the gas-phase protolysis RuHF4 + H2 → RuH2F3 + HF / transition-state theory with Eckart tunneling on PW6B95-D3(BJ)//ωB97X-D3(BJ) (remark: the same calculation in ωB97M-V missed its lab check on rates; a lower saddle may exist; one step's saddle wasn't found in DFT; needs a change of spin, so may be far slower) / log10 of the high-pressure-limit rate constant (cm³ molecule⁻¹ s⁻¹) at 100 °C on the quartet surface: -28.7 / log10 of the high-pressure-limit rate constant (cm³ molecule⁻¹ s⁻¹) at 200 °C on the quartet surface: -25.5 / log10 of the high-pressure-limit rate constant (cm³ molecule⁻¹ s⁻¹) at 300 °C on the quartet surface: -23.2 / log10 of the high-pressure-limit rate constant (cm³ molecule⁻¹ s⁻¹) at 400 °C on the quartet surface: -21.5
CuCl + GeH4 → CuH(GeH3)Cl (gas phase, oxidative addition) / transition-state theory with Eckart tunneling on r2SCAN-D4//ωB97X-D3(BJ) (remark: the same calculation in ωB97M-V missed its lab check on rates; needs a change of spin, so may be far slower; may be far slower at low pressure; a path in another spin may be far faster) / log10(k∞/cm³ molecule⁻¹ s⁻¹) at 100 °C on the triplet surface: -36.0 / log10(k∞/cm³ molecule⁻¹ s⁻¹) at 200 °C on the triplet surface: -30.6 / log10(k∞/cm³ molecule⁻¹ s⁻¹) at 300 °C on the triplet surface: -27.1 / log10(k∞/cm³ molecule⁻¹ s⁻¹) at 400 °C on the triplet surface: -24.5